Simulation summary

rock-salt CaO with 4 Be for Ca in 16 formula units, one quasi-random cell, stress-free by r2SCAN+rVV10 (remark: not checked against measurements) -> energy with respect to 0.75 rock-salt CaO + 0.25 wurtzite BeO 306.1 meV per formula unit